When Ti(NH3)⁺ formation from gas-phase TiF(NH3) (e⁻ + TiF(NH3) → Ti(NH3)⁺ + F + 2e⁻) is calculated with ωB97M-V//ωB97X-D3(BJ) (remark: not checked against measurements; a ground state's spin is unsure), the thermochemical reaction threshold ΔE(0 K) is 11.26 eV.